First-principles data

When ordered In0.5Ga0.5Se (#160) is calculated with PET-OMAD-S+D3(BJ) (machine-learned potential), the cell volume per atom is 25.0 Å³ per atom.
We ran PET-OMat-S (machine-learned potential) on RuCoNi (I4mm) (remark: without LO-TO splitting) and found that its top zone-centre optical mode is 253 cm⁻¹.